Calculated properties

Crystal; Case; Method; Remark; Isotropic 115In hyperfine splitting constant of the atom bearing the most spin density, in the -1 charge state [MHz]
H-decorated As vacancy near the interface of In₀.₅Ga₀.₅As grown pseudomorphically on InP(001); located in In₀.₅Ga₀.₅As, interface 1 at a distance of 0.8 Å; hybrid DFT (HSE06); "one site in one model; this method missed its lab check"; 3956.7